Computed values

With r2SCAN, we obtain for BaAg7F12 (space group Im-3) a ρ of 6.04 g/cc.
Calculations on Y2NiAu3 (space group Pmm2) with r2SCAN (remark: elastically unstable) yield a ρ of 11 g/cc.
Calculations on La6In2O (space group Fm-3m) with r2SCAN yield a ρ of 6.62 g/cc.
With r2SCAN, we obtain for LaWN3 (space group Amm2) a ρ of 9.16 g/cc.
With r2SCAN, we obtain for FeCo6Ni (space group Amm2) a ρ of 9.00 g/cc.
With r2SCAN+U, we obtain for BiFe(AsO4)2 (space group I-4m2) a ρ of 5.93 g/cc.
With r2SCAN, we obtain for Fe2MnSb (space group Fm-3m) a ρ of 8.59 g/cc.
With r2SCAN, we obtain for La2FeIr3P4 (space group P-4m2) a ρ of 10.1 g/cc.